Calculated properties

Formula, Symmetry, lab value, Theory, Remark, Result
TiAgZn2, Fm-3m, -, vdW-DF-cx, -, elastic stiffness c44 93.19 GPa; Poisson's ratio (Voigt–Reuss–Hill average) 0.318; polycrystalline longitudinal sound velocity 4.822 km/s; isotropic aggregate VS 2.491 km/s; Debye temperature from elastic constants 337.1 K
NiB2SiO6, "R-3, #148", -, CHGNet 0.3.0 (machine-learned potential), -, elastic stiffness c44 43.65 GPa; Poisson's ratio (Voigt–Reuss–Hill average) 0.275; polycrystalline longitudinal sound velocity 7.870 km/s; isotropic aggregate VS 4.385 km/s; Debye temperature from elastic constants 716.0 K
Ta2W2Cu, "I4/mmm, #139", -, PET-OMat-S (machine-learned potential), -, elastic stiffness c44 87.38 GPa; Poisson's ratio (Voigt–Reuss–Hill average) 0.355; polycrystalline longitudinal sound velocity 4.428 km/s; isotropic aggregate VS 2.097 km/s; Debye temperature from elastic constants 277.6 K
Al5CuSe6S2, "R3m, #160", -, PET-MAD-S 1.6 (machine-learned potential), -, elastic stiffness c44 36.20 GPa; Poisson's ratio (Voigt–Reuss–Hill average) 0.293; polycrystalline longitudinal sound velocity 5.536 km/s; isotropic aggregate VS 2.996 km/s; Debye temperature from elastic constants 366.2 K
MgTiIrAl, "F-43m, #216", -, PBEsol, -, elastic stiffness c44 123.4 GPa; Poisson's ratio (Voigt–Reuss–Hill average) 0.293; polycrystalline longitudinal sound velocity 5.668 km/s; isotropic aggregate VS 3.065 km/s; Debye temperature from elastic constants 414.2 K
Sr3TiGeO7, "I4mm, #107", -, rigid-ion Morse (force field), -, elastic stiffness c44 64.47 GPa; Poisson's ratio (Voigt–Reuss–Hill average) 0.289; polycrystalline longitudinal sound velocity 6.618 km/s; isotropic aggregate VS 3.603 km/s; Debye temperature from elastic constants 512.3 K
LiRhNiGa, "F-43m, #216", -, r2SCAN, -, elastic stiffness c44 89.93 GPa; Poisson's ratio (Voigt–Reuss–Hill average) 0.301; polycrystalline longitudinal sound velocity 5.540 km/s; isotropic aggregate VS 2.956 km/s; Debye temperature from elastic constants 428.4 K
Ca2VInAl2S8, P-42m, -, HSE06, -, elastic stiffness c44 13.03 GPa; maximum local spin moment 1.847 μ_B; Poisson's ratio (Voigt–Reuss–Hill average) 0.294; polycrystalline longitudinal sound velocity 4.743 km/s; isotropic aggregate VS 2.564 km/s; Debye temperature from elastic constants 299.0 K
ordered Hf0.5Zr0.5IrCoIn, "P-4m2, #115", -, MACE-MPA-0 (machine-learned potential), -, elastic stiffness c44 95.29 GPa; Poisson's ratio (Voigt–Reuss–Hill average) 0.372; polycrystalline longitudinal sound velocity 4.317 km/s; isotropic aggregate VS 1.947 km/s; Debye temperature from elastic constants 256.9 K
BaAl2ZrO6, "P4/mmm, #123", -, MACE-MPA-0 (machine-learned potential), -, elastic stiffness c44 125.8 GPa; Poisson's ratio (Voigt–Reuss–Hill average) 0.241; polycrystalline longitudinal sound velocity 7.459 km/s; isotropic aggregate VS 4.356 km/s; Debye temperature from elastic constants 649.1 K
PbNb2S6, "P-31m, #162", -, SevenNet-l3i5 (machine-learned potential), -, elastic stiffness c44 10.72 GPa; Poisson's ratio (Voigt–Reuss–Hill average) 0.329; polycrystalline longitudinal sound velocity 3.282 km/s; isotropic aggregate VS 1.658 km/s; Debye temperature from elastic constants 190.7 K
Re3Si, "Fm-3m, #225", -, LDA, -, elastic stiffness c44 55.29 GPa; Poisson's ratio (Voigt–Reuss–Hill average) 0.430; polycrystalline longitudinal sound velocity 4.827 km/s; isotropic aggregate VS 1.696 km/s; Debye temperature from elastic constants 239.7 K
Y2Hf3NbRh6, I4mm, -, PET-OMat-S (machine-learned potential), -, elastic stiffness c44 35.10 GPa; Poisson's ratio (Voigt–Reuss–Hill average) 0.390; polycrystalline longitudinal sound velocity 3.987 km/s; isotropic aggregate VS 1.692 km/s; Debye temperature from elastic constants 215.7 K
BaRhO6I, P312, -, MACE-MPA-0 (machine-learned potential), -, elastic stiffness c44 28.46 GPa; Poisson's ratio (Voigt–Reuss–Hill average) 0.312; polycrystalline longitudinal sound velocity 4.768 km/s; isotropic aggregate VS 2.490 km/s; Debye temperature from elastic constants 329.5 K
Fe4AuGeC2, "P-6m2, #187", -, SevenNet-0 (machine-learned potential), -, elastic stiffness c44 27.35 GPa; Poisson's ratio (Voigt–Reuss–Hill average) 0.390; polycrystalline longitudinal sound velocity 5.154 km/s; isotropic aggregate VS 2.191 km/s; Debye temperature from elastic constants 328.4 K
NbNi2Pt3Al2, "P3m1, #156", -, PET-OMat-S (machine-learned potential), -, elastic stiffness c44 57.06 GPa; Poisson's ratio (Voigt–Reuss–Hill average) 0.382; polycrystalline longitudinal sound velocity 4.558 km/s; isotropic aggregate VS 1.990 km/s; Debye temperature from elastic constants 272.9 K
Ba5Bi2OSe, "P4/mmm, #123", -, SevenNet-0+D3(BJ) (machine-learned potential), -, elastic stiffness c44 9.57 GPa; Poisson's ratio (Voigt–Reuss–Hill average) 0.317; polycrystalline longitudinal sound velocity 2.866 km/s; isotropic aggregate VS 1.485 km/s; Debye temperature from elastic constants 147.3 K
Li2SrCrO4, I-42m, -, SevenNet-l3i5 (machine-learned potential), -, elastic stiffness c44 35.31 GPa; Poisson's ratio (Voigt–Reuss–Hill average) 0.302; polycrystalline longitudinal sound velocity 5.700 km/s; isotropic aggregate VS 3.037 km/s; Debye temperature from elastic constants 439.3 K
VCuZn2, "P4/mmm, #123", -, PET-OMat-S (machine-learned potential), not the ground state, elastic stiffness c44 82.47 GPa; Poisson's ratio (Voigt–Reuss–Hill average) 0.311; polycrystalline longitudinal sound velocity 4.911 km/s; isotropic aggregate VS 2.572 km/s; Debye temperature from elastic constants 357.8 K
Sc2H2FBr3, "P3m1, #156", -, PET-MAD-S 1.6+D3(BJ) (machine-learned potential), -, elastic stiffness c44 9.84 GPa; Poisson's ratio (Voigt–Reuss–Hill average) 0.260
rocksalt GaP, -, "GaP (F-43m): Poisson's ratio 0.31 (single crystal), longitudinal speed of sound 6.3 km/s, transverse speed of sound 3.75 km/s; GaP (zincblende, F-43m): Debye temperature 450 K (0 K)", PBEsol, -, elastic stiffness c44 19.07 GPa; Poisson's ratio (Voigt–Reuss–Hill average) 0.355; polycrystalline longitudinal sound velocity 5.318 km/s; isotropic aggregate VS 2.522 km/s; Debye temperature from elastic constants 332.1 K
Mn2Cu3Al, "P4mm, #99", -, PET-OMat-S (machine-learned potential), -, elastic stiffness c44 99.07 GPa; Poisson's ratio (Voigt–Reuss–Hill average) 0.319; polycrystalline longitudinal sound velocity 4.932 km/s; isotropic aggregate VS 2.542 km/s; Debye temperature from elastic constants 362.1 K
Re3VS4Te4, "R3m, #160", -, MACE-MPA-0 (machine-learned potential), -, elastic stiffness c44 33.01 GPa; Poisson's ratio (Voigt–Reuss–Hill average) 0.308; polycrystalline longitudinal sound velocity 3.946 km/s; isotropic aggregate VS 2.079 km/s; Debye temperature from elastic constants 247.1 K
Ti4AlGeC2, P-6m2, -, PET-OMat-S (machine-learned potential), -, elastic stiffness c44 111.0 GPa; Poisson's ratio (Voigt–Reuss–Hill average) 0.196; polycrystalline longitudinal sound velocity 7.791 km/s; isotropic aggregate VS 4.790 km/s; Debye temperature from elastic constants 657.5 K